Calculated properties

r2SCAN + spin-orbit coupling run on Cs2Te5 in Cmcm, hole-type charge carriers (remark: The undoped crystal's own electrons and holes change the coefficient by 10 μV/K or more up to 10¹⁸ per cm³ at 600 K and up to 10¹⁹ at 900 K, and the second set's often at heavier doping and lower temperature too. Those values, of which some even have their sign reversed, hang on the gap, and on giving electrons and holes the same relaxation time. r2SCAN usually makes a gap too narrow. HSE06 gives these bands a gap of 0.83 eV) finished: thermoelectric power (TEP) at 600 K with doping of 1e+18 per cubic centimetre = 325 uV/K, thermoelectric power (TEP) at 600 K with doping of 1e+19 per cubic centimetre = 324 uV/K, thermoelectric power (TEP) at 600 K with doping of 1e+20 per cubic centimetre = 163 uV/K, thermoelectric power (TEP) at 600 K with doping of 1e+21 per cubic centimetre = 83 uV/K
PBEsol + spin-orbit coupling run on Ca2Pt3CuSi4 in P-4m2 finished: ħω_p,a = 5.3 eV, Drude plasma energy ħω_p in the c direction = 2.5 eV
r2SCAN + spin-orbit coupling run on CdSiN2 in I-42d, electron transport finished: thermoelectric power (TEP) at room temperature with doping of 1e+18 per cubic centimetre = -347 uV/K, thermoelectric power (TEP) at room temperature with doping of 1e+19 per cubic centimetre = -164 uV/K, thermoelectric power (TEP) at room temperature with doping of 1e+20 per cubic centimetre = -47 uV/K
HSE06 + spin-orbit coupling run on LaTaS4 in I41/amd, hole-type charge carriers finished: max. power factor/τ (T = 300 K) = 10 ×10¹⁰ W/(m K² s), max. power factor/τ (T = 600 K) = 21 ×10¹⁰ W/(m K² s), max. power factor/τ (T = 900 K) = 31 ×10¹⁰ W/(m K² s)
r²SCAN run on SrPd2SnSi in P4/nmm finished: room-temperature resistivity = 33.0 micro-ohm cm
r²SCAN run on calcium pyroniobate in P-1, for T = 300 K finished: κ_lat = 2.6 W m⁻¹ K⁻¹, κ_lat without phonon-isotope scattering = 2.6 W m⁻¹ K⁻¹, polycrystalline lattice thermal conductivity (100 nm grain size) = 2.1 W m⁻¹ K⁻¹, lattice thermal diffusivity α_L = 1.2 mm²/s, isochoric volumetric heat capacity = 2.16 MJ/(m³ K), heat-capacity-weighted mean anharmonic linewidth relative to frequency (%) = 3.0
HSE06 + spin-orbit coupling run on 6R-PbI2 in R-3m, holes finished: thermoelectric power (TEP) at 900 K with doping of 1e+18 per cubic centimetre = 731 uV/K, thermoelectric power (TEP) at 900 K with doping of 1e+19 per cubic centimetre = 534 uV/K, thermoelectric power (TEP) at 900 K with doping of 1e+20 per cubic centimetre = 345 uV/K, thermoelectric power (TEP) at 900 K with doping of 1e+21 per cubic centimetre = 188 uV/K
r²SCAN run on Na2HgO2 in I4/mmm finished: calculated bandgap energy = 2.09 eV
r2SCAN+U and HSE06 run on Ti2O2F3 in Cc finished: largest longitudinal component of the piezoelectric stress tensor in any direction = 0.93 C m⁻², maximum longitudinal piezoelectric strain coefficient = 7.2 pC/N, maximum shear piezoelectric response d_shear = 13.0 pC/N, hydrostatic charge coefficient d_h (absolute value) = 1.8 pC/N, largest longitudinal piezoelectric voltage constant = 33.8 mV m/N, square of the maximum thickness-mode electromechanical coupling factor = 1.9 %
r²SCAN run on Y5Ge4 in Cmce finished: electrical resistivity along the a axis at room temperature = 1100 micro-ohm cm, b-axis resistivity at room temperature = 76 micro-ohm cm, ρ_c(300 K) = 74 micro-ohm cm
r²SCAN run on Pb3Ti2O7 in I4/mmm (remark: has imaginary modes) finished: wavenumber of the most imaginary phonon mode = -155 cm-1, highest phonon frequency ω_max = 794 cm-1, maximum ω_LO(Γ) = 645 cm-1
r2SCAN + spin-orbit coupling run on Tl2GeS3 in P-1, electron transport finished: thermoelectric power (TEP) at 600 K with doping of 1e+18 per cubic centimetre = -632 uV/K, thermoelectric power (TEP) at 600 K with doping of 1e+19 per cubic centimetre = -435 uV/K, thermoelectric power (TEP) at 600 K with doping of 1e+20 per cubic centimetre = -251 uV/K, thermoelectric power (TEP) at 600 K with doping of 1e+21 per cubic centimetre = -99 uV/K
HSE run on digallium pentatelluride in I4/m, Te 3d5/2 core level finished: binding energy relative to the valence band maximum = 569.11 eV
r²SCAN run on ZnTeO4 in P2/c finished: calculated minimum vertical band gap in the presence of SOC = 1.87 eV
r2SCAN + spin-orbit coupling run on MgAu2O4 in I41/a, electron transport finished: thermoelectric power (TEP) at room temperature with doping of 1e+18 per cubic centimetre = -682 uV/K, thermoelectric power (TEP) at room temperature with doping of 1e+19 per cubic centimetre = -484 uV/K, thermoelectric power (TEP) at room temperature with doping of 1e+20 per cubic centimetre = -290 uV/K, thermoelectric power (TEP) at room temperature with doping of 1e+21 per cubic centimetre = -124 uV/K
r2SCAN + spin-orbit coupling run on Sc2GeSe4 in Fd-3m (remark: The undoped crystal's own electrons and holes change the coefficient by 10 μV/K or more up to 10¹⁸ per cm³ at 600 K and up to 10¹⁹ at 900 K, and the second set's often at heavier doping and lower temperature too. Those values hang on the gap, and on giving electrons and holes the same relaxation time. r2SCAN usually makes a gap too narrow. HSE06 gives these bands a gap of 1.19 eV) finished: intrinsic σ/τ at 600 K = 0.0089 ×10¹⁸ per Ω m s, intrinsic σ/τ at 900 K = 0.22 ×10¹⁸ per Ω m s